Computed values

## low-density a-InGaZnO4 model with ρ = 5.24 g·cm⁻³, O atom (neighbours Zn at 1.91 Å (which has 3 O), In at 2.06 Å (4 O), In at 2.29 Å (6 O); 1.98 Å from the defect) with the most spin in its sphere at an O vacancy holding one H (charge 0; as H on metal; the missing O was bonded to 1 In and 2 Zn; nearest metals Zn at 1.8 Å, In at 1.9 Å, Zn at 2.1 Å, Zn at 2.5 Å and Zn at 3.2 Å)
r²SCAN results
remark: not checked against measurements; a learned potential made the glass; this form is never the stable one in HSE06
isotropic ¹⁷O hyperfine constant a_iso: -70.0 MHz
smallest-magnitude principal component of the oxygen-17 hyperfine interaction: -46.0 MHz
principal ¹⁷O hyperfine coupling constant of intermediate magnitude: -46.0 MHz
¹⁷O hyperfine tensor eigenvalue of greatest magnitude: -118 MHz